Calculated properties

When the reaction [C4H7O2]* + Hf(NMe2)4 → NMe2* + [C4H7O2]Hf(NMe2)3 (Hf(NMe2)4 = tetrakis(dimethylamido)hafnium) at a full inhibitor layer of butanoic acid (bound by nPrCOOH + NH2* → C4H7O2* + NH3; 4.3 per nm²), less one molecule per cell, on a-Si3N4 surface bearing 4.3 NH2 groups and 4.3 NH groups per nm² (1.16 nm² cell) is calculated with r²SCAN+rVV10 (remark: one patch of a glass that a learned potential made; the slab has a lower form), the transition-state Hf–O distance (reacting atoms) is 3.53 angstrom, the transition-state N–Si distance (reacting atoms) is 2.79 angstrom, the transition-state Hf–N distance (reacting atoms) is 2.38 angstrom and the transition-state O–Si distance (reacting atoms) is 1.81 angstrom.

We ran r²SCAN+rVV10 on the reaction [C2F3O2]* + HfCp(NMe2)3 → NMe2* + [C2F3O2]Hf(C5H5)(NMe2)2* (HfCp(NMe2)3 = (cyclopentadienyl)tris(dimethylamido)hafnium) at a full inhibitor layer of CF3COOH (bound by CF3COOH + OH* → C2O2F3* + H2O; 4.2 per nm²) on a-HfO2 with a surface OH coverage of 6.7 per nm² (1.19 nm² cell) (remark: an unconfirmed saddle; one patch of a glass that a learned potential made) and found that its shorter of the two reacting Hf-O distances at the TS is 2.57 angstrom, its longer reacting Hf–O bond distance at the saddle point is 2.69 angstrom, its shorter of the two reacting N-Hf distances at the TS is 2.37 angstrom and its longer reacting N–Hf bond distance at the saddle point is 2.37 angstrom.

We ran r²SCAN+rVV10 on the reaction [C5H7O2]* + HfCl4 → Cl* + [C5H7O2]HfCl3* at a full inhibitor layer of acetylacetone (enol) (bound by Hacac → C5H7O2* + ½ H2; 3.4 per nm²) on bare TiN(100) (1.78 nm² cell) (remark: an unconfirmed saddle) and found that its transition-state Hf–O distance (reacting atoms) is 2.77 angstrom, its transition-state Cl–Ti distance (reacting atoms) is 2.58 angstrom and its transition-state Hf–Cl distance (reacting atoms) is 2.58 angstrom.

When the reaction [C2H3O2]* + Hf(NMe2)4 → NMe2* + [C2H3O2]Hf(NMe2)3* (Hf(NMe2)4 = tetrakis(dimethylamido)hafnium) at a full inhibitor layer of acetic acid (bound by AcOH → C2H3O2* + H*; 3.2 per nm²), less one molecule per cell, on bare C54 TiSi2(001) surface (1.57 nm² cell) is calculated with r²SCAN+rVV10 (remark: an unconfirmed saddle; the slab has a lower form), the transition-state Hf–O distance (reacting atoms) is 2.47 angstrom, the transition-state Hf–N distance (reacting atoms) is 2.16 angstrom and the transition-state N–Si distance (reacting atoms) is 2.79 angstrom.

When the reaction [C4H7O2]* + Hf(NMe2)4 → NMe2* + [C4H7O2]Hf(NMe2)3 (Hf(NMe2)4 = tetrakis(dimethylamido)hafnium) at a full inhibitor layer of butanoic acid (bound by nPrCOOH + OH* → C4H7O2* + H2O; 3.4 per nm²) on a-SiO2 with a surface OH coverage of 4.1 per nm² (1.45 nm² cell) is calculated with r²SCAN+rVV10 (remark: an unconfirmed saddle; one patch of a glass that a learned potential made; the slab has a lower form), the transition-state Hf–O distance (reacting atoms) is 3.57 angstrom, the transition-state N–Si distance (reacting atoms) is 2.74 angstrom, the transition-state Hf–N distance (reacting atoms) is 2.18 angstrom and the transition-state O–Si distance (reacting atoms) is 1.66 angstrom.

When the reaction [C4H7O]* + HfCl4 → Cl* + [C4H7O]HfCl3* at a full inhibitor layer of butanoic acid (bound by nPrCOOH → C4H7O* + O* + ½ H2; 4.0 per nm²) on clean W(110) (1.48 nm² cell) is calculated with r²SCAN+rVV10, the transition-state Hf–O distance (reacting atoms) is 2.55 angstrom, the transition-state Hf–Cl distance (reacting atoms) is 3.47 angstrom and the transition-state Cl–W distance (reacting atoms) is 2.50 angstrom.

When the reaction [C2H3O2]* + HfCpCl3 → Cl* + [C2H3O2]Hf(C5H5)Cl2* (HfCpCl3 = trichloro(cyclopentadienyl)hafnium) at a full inhibitor layer of acetic acid (bound by AcOH → C2H3O2* + ½ H2; 7.6 per nm²) on clean Ru(0001) (1.57 nm² cell) is calculated with r²SCAN+rVV10, the transition-state Hf–O distance (reacting atoms) is 2.00 angstrom, the transition-state Hf–Cl distance (reacting atoms) is 3.12 angstrom and the transition-state Cl–Ru distance (reacting atoms) is 3.80 angstrom.